DFT results

According to PBEsol+D3, trigonal BaGaSiH (space group P3m1, trigonal) has a calculated band gap of 0.36 eV.